[r2SCAN+U (on a learned potential's structures, which DFT didn't relax again where its forces were small, with any size correction from that potential's own relaxations)] Y5W2O12 (space group C2/m) (remark: here with no correction for the supercell's size): activation barrier for oxygen vacancy migration in three dimensions = 1.95 eV
[r2SCAN+U (on a learned potential's structures, which DFT didn't relax again where its forces were small, with any size correction from that potential's own relaxations)] Ba2Cu3O5 (space group No. 65) (remark: here with no correction for the supercell's size): activation barrier for oxygen vacancy migration in three dimensions = 1.83 eV
[r2SCAN+U (on a learned potential's structures, which DFT didn't relax again where its forces were small, with any size correction from that potential's own relaxations)] Ce9Cu2O20 (space group I41/a), ion: O, by: vacancy, directions: 3 (remark: here with no correction for the supercell's size): activation barrier for oxygen vacancy migration in three dimensions = 0.58 eV
[r2SCAN+U (on a learned potential's structures, which DFT didn't relax again where its forces were small, with any size correction from that potential's own relaxations)] Cu2ThO4 (space group I41/a), ion: O, by: vacancy, directions: 3: activation barrier for oxygen vacancy migration in three dimensions = 0.58 eV
[r2SCAN+U (on a learned potential's structures, which DFT didn't relax again where its forces were small, with any size correction from that potential's own relaxations)] La4Co3WO12 (space group No. 14), ion: O, by: vacancy, directions: 3 (remark: here with no correction for the supercell's size): activation barrier for oxygen vacancy migration in three dimensions = 0.49 eV
[r2SCAN (on a learned potential's structures, which DFT didn't relax again where its forces were small, with any size correction from that potential's own relaxations)] rhombohedral perovskite potassium metaniobate, ion: O, by: vacancy, directions: 3: activation barrier for oxygen vacancy migration in three dimensions = 0.75 eV
[r2SCAN+U (on a learned potential's structures, which DFT didn't relax again where its forces were small, with any size correction from that potential's own relaxations)] La2NiGaO6 (space group No. 12), ion: O, by: vacancy, directions: 3 (remark: here with no correction for the supercell's size): activation barrier for oxygen vacancy migration in three dimensions = 0.91 eV
[r2SCAN (on a learned potential's structures, which DFT didn't relax again where its forces were small, with any size correction from that potential's own relaxations)] ZnBeO2 (space group Pna21), ion: O, by: vacancy, directions: 3: activation barrier for oxygen vacancy migration in three dimensions = 1.24 eV
[r2SCAN (on a learned potential's structures, which DFT didn't relax again where its forces were small, with any size correction from that potential's own relaxations)] orthorhombic calcium titanium trioxide (space group No. 62), ion: O, by: vacancy, directions: 3 (remark: here with no correction for the supercell's size): activation barrier for oxygen vacancy migration in three dimensions = 0.41 eV
[r2SCAN (on a learned potential's structures, which DFT didn't relax again where its forces were small, with any size correction from that potential's own relaxations)] perovskite europium(II) titanate (space group No. 221): activation barrier for oxygen vacancy migration in three dimensions = 0.74 eV
[r2SCAN+U (on a learned potential's structures, which DFT didn't relax again where its forces were small, with any size correction from that potential's own relaxations)] La2NiGeO6 (space group No. 148), ion: O, by: vacancy, directions: 3 (remark: here with no correction for the supercell's size): activation barrier for oxygen vacancy migration in three dimensions = 0.84 eV